Computed values

formula  symmetry  case  functional  remark  result
TlInF3  I4/mmm  (100) slab, 8.6 Å film  PBEsol  -  computed smallest direct gap 2.701 eV
SnGe3  Imm2  (010) slab, 13.7 Å film, hydrogen-capped  PBEsol  -  density of states within about 0.2 eV of the Fermi level 0.029 states/eV per atom; surface energy relative to the bulk and H2 molecules 0.301 J/m²
CsK11Ga12H12  C2/m  middle pair  r2SCAN+D4  doubtful: it includes the strain energy of another functional's geometry  interaction energy of the pair (negative for attraction) -0.019 eV
CaMgYZn  -  (110) film, about 10 Å thick, with Li for the outermost Ca  vdW-DF3-opt1  -  work function 3.44 eV
Ti15FeIn8N8  P3m1  -  r²SCAN  -  lattice constant a 6.166 Å; lattice constant c 13.89 Å
SbS2  C2/m  isolated sheet, 2 layers  HLE16  doubtful  electron affinity 4.81 eV
KLaFe2O6  P4/mmm  neutral potassium antisite on the lanthanum site, 40-atom cell  MS1  -  density of states within about 0.4 eV of the Fermi level 0.195 states/eV per atom; spin polarisation near the Fermi level -7.28 %; largest spin moment on one atom 3.189 μB
SrPd4In6  I-42m  substitutional silver impurity at the palladium site, 1 in 12  optB88-vdW  -  density of states within about 0.4 eV of the Fermi level 0.434 states/eV per atom
Al2AsSb  R-3m  (010) slab, 3.8 Å film  HSE06  doubtful  electron affinity 4.54 eV
IrSn2  -  (311) film, about 8 Å thick, with Ga for the outermost Sn  BEEF-vdW  -  work function 4.69 eV
MgZrRhIn  F-43m  -  PBEsol  without LO-TO splitting  highest zone-center phonon 297 cm⁻¹
YScPt2  Fm-3m  (110) slab, 4.8 Å film  HSEsol  -  work function 3.13 eV